Calculated properties

formula	symmetry	case	functional	remark	result
TiHfMg4O8	C2/m, #12	neutral Ti-on-Mg antisite (4-fold site), 28-atom host supercell	r2SCAN	doubtful	total spin magnetic moment of the cell 0.071 Bohr magnetons
Al4P2AsSb	R3m	Si substituting for Sb, 1 in 4	PBE	doubtful: the moment doesn't fit the electron count, so bands are partly filled on this k-mesh	total spin magnetic moment of the cell 0.558 Bohr magnetons; maximum local spin moment 0.050 Bohr magnetons
YScO3	C2/m, #12	neutral vacancy on the Sc sublattice, 30-atom host supercell	PBE	-	total spin magnetic moment of the cell 1 Bohr magnetons; maximum local spin moment 0.498 Bohr magnetons
9R-zinc(II) sulfide	-	neutral vacancy on the Zn sublattice (site 1 of 3), 24-atom host supercell	PBE	doubtful: the moment doesn't fit the electron count, so bands are partly filled on this k-mesh	total spin magnetic moment of the cell 1.175 Bohr magnetons; maximum local spin moment 0.157 Bohr magnetons
AlGaO3	Cm, #8	neutral vacancy on the Ga sublattice (6-fold site), 30-atom host supercell	PBE	-	total spin magnetic moment of the cell 2.998 Bohr magnetons; maximum local spin moment 0.420 Bohr magnetons
dimanganese trioxide	Ia-3, #206	neutral Cu interstitial, 40-atom host supercell	PBEsol	-	total spin magnetic moment of the cell 65 Bohr magnetons; maximum local spin moment 3.285 Bohr magnetons
ZrTiO4	C2/m	F substituting for O (site 1 of 4), 1 in 24	PBEsol	doubtful	total spin magnetic moment of the cell 0.067 Bohr magnetons; maximum local spin moment 0.019 Bohr magnetons
zinc-blende SiGe	F-43m, #216	As substitutional on Ge, 1 out of 16	HSE06	doubtful	total spin magnetic moment of the cell 0.000 Bohr magnetons; maximum local spin moment 0.000 Bohr magnetons
LaKTe2	R-3m, #166	neutral vacancy on the Te sublattice, 28-atom host supercell	PBE	doubtful: the moment doesn't fit the electron count, so bands are partly filled on this k-mesh	total spin magnetic moment of the cell 0.778 Bohr magnetons; maximum local spin moment 0.046 Bohr magnetons
ZnMgO2	Cm, #8	neutral vacancy on the Mg sublattice (site 2 of 3), 36-atom host supercell	PBEsol	-	total spin magnetic moment of the cell 2 Bohr magnetons; maximum local spin moment 0.250 Bohr magnetons
Nb2ScLaO8	I-4, #82	neutral Cu interstitial, 24-atom host supercell	PBE	-	total spin magnetic moment of the cell 1 Bohr magnetons
Y2Ga2AlInN6	P1	neutral N vacancy (site 6 of 6), 36-atom cell	r2SCAN	-	total spin magnetic moment of the cell 1 Bohr magnetons; maximum local spin moment 0.090 Bohr magnetons
GaIn3Se4	P3m1, #156	Sb substitutional on Se (site 2 of 4), 1 out of 16	PBE+D3(BJ)	doubtful	total spin magnetic moment of the cell 0.316 Bohr magnetons; maximum local spin moment 0.026 Bohr magnetons
Al3GaIn2N6	Cm, #8	C substitutional on N (next to 3 Al and 1 In), 1 out of 18	r²SCAN+D4	-	total spin magnetic moment of the cell 1 Bohr magnetons; maximum local spin moment 0.352 Bohr magnetons
Al3GaAs2SbP	Pm, #6	neutral As interstitial, 32-atom host supercell	PBEsol	doubtful	total spin magnetic moment of the cell 0.330 Bohr magnetons; maximum local spin moment 0.074 Bohr magnetons
AlScInN3	P3m1	neutral Al vacancy, 24-atom cell	PBE	doubtful: the moment doesn't fit the electron count, so bands are partly filled on this k-mesh	total spin magnetic moment of the cell 1.538 Bohr magnetons; maximum local spin moment 0.319 Bohr magnetons
SnMg2GeO6	R3, #146	neutral vacancy on the Mg sublattice (site 1 of 2), 40-atom host supercell	PBE+D3	-	total spin magnetic moment of the cell 2 Bohr magnetons; maximum local spin moment 0.332 Bohr magnetons
TiSiC2	P3m1	Nb substituting for Ti (site 3 of 4), 1 in 12	PBEsol	doubtful	total spin magnetic moment of the cell 0.106 Bohr magnetons; maximum local spin moment 0.014 Bohr magnetons
GaIn2P2Sb	P3m1, #156	neutral vacancy on the P sublattice (site 4 of 4), 36-atom host supercell	PBE	doubtful	total spin magnetic moment of the cell 0.083 Bohr magnetons; maximum local spin moment 0.021 Bohr magnetons
tetragonal SrC2	I4/mmm	Y substituting for Sr, 1 in 8	PBE	doubtful: the moment doesn't fit the electron count, so bands are partly filled on this k-mesh	total spin magnetic moment of the cell 0.533 Bohr magnetons; maximum local spin moment 0.047 Bohr magnetons
MnTi3O8	P63mc, #186	Ta substitutional on Ti, 1 out of 6	PBE+U	-	total spin magnetic moment of the cell 7 Bohr magnetons; maximum local spin moment 3.849 Bohr magnetons
CuCdMg4O6	P2/m, #10	neutral vacancy on the O sublattice (site 1 of 4), 24-atom host supercell	LDA	doubtful: the moment doesn't fit the electron count, so bands are partly filled on this k-mesh	total spin magnetic moment of the cell 0.872 Bohr magnetons; maximum local spin moment 0.383 Bohr magnetons
Al2SeS	P-6m2	Sn substituting for Al (next to 1 Al and 3 S), 1 in 16	LDA	doubtful	total spin magnetic moment of the cell 0.000 Bohr magnetons; maximum local spin moment 0.000 Bohr magnetons
Au3NbSe3S	R3m	Mo substituting for Nb, 1 in 4	r2SCAN	-	total spin magnetic moment of the cell 0.926 Bohr magnetons; maximum local spin moment 0.645 Bohr magnetons
cadmium(II) oxide	F-43m, #216	neutral vacancy on the Cd sublattice, 32-atom host supercell	revPBE	-	total spin magnetic moment of the cell 1.997 Bohr magnetons; maximum local spin moment 0.306 Bohr magnetons
caesium dichloroiodide	R-3m, #166	Se substitutional on I, 1 out of 8	PBEsol	-	total spin magnetic moment of the cell 1 Bohr magnetons; maximum local spin moment 0.302 Bohr magnetons
ZnCdSSe	P3m1, #156	P substitutional on S, 1 out of 9	PBE	doubtful	total spin magnetic moment of the cell 0.472 Bohr magnetons; maximum local spin moment 0.221 Bohr magnetons
β-trisilicon tetranitride	-	neutral vacancy on the N sublattice (site 1 of 2), 28-atom host supercell	PBE	-	total spin magnetic moment of the cell 0.999 Bohr magnetons; maximum local spin moment 0.103 Bohr magnetons
CuMnO2	P-1	Li substituting for Cu, 1 in 8	WC	-	total spin magnetic moment of the cell 0.000 Bohr magnetons; maximum local spin moment 3.425 Bohr magnetons
ZnMnS2	P3m1, #156	Sn substitutional on Mn, 1 out of 9	PBEsol	not the ground state	total spin magnetic moment of the cell 40 Bohr magnetons; maximum local spin moment 4.196 Bohr magnetons
AlIn2As3	I-4m2, #119	neutral Al interstitial, 30-atom host supercell	optB88-vdW	doubtful	total spin magnetic moment of the cell 0.001 Bohr magnetons; maximum local spin moment 0.000 Bohr magnetons
indium(II) telluride	P63/mmc, #194	Cd substitutional on In, doped at 1 in 16, biaxially strained by -1.2% in the (0001) plane	vdW-DF-cx	doubtful: the moment doesn't fit the electron count, so bands are partly filled on this k-mesh	total spin magnetic moment of the cell 0.556 Bohr magnetons; maximum local spin moment 0.022 Bohr magnetons